Calculated properties

shorted capacitor of wurtzite Al0.67Sc0.33N (0001) on Pt(111) and under W(110), 8 cation planes thick, ordered alloy with zigzag chains of the rarer cation, fcc Pt and bcc W strained to fit the film, abrupt single-domain model, at the bottom electrode by PBEsol on r²SCAN+rVV10 geometries (remark: the same calculation in r2SCAN+rVV10 missed its lab check; an electrode reconstructed; includes any change in the interface's bonding) => change in the electron barrier on polarization switching (pointing away from the electrode minus toward it) -0.40 eV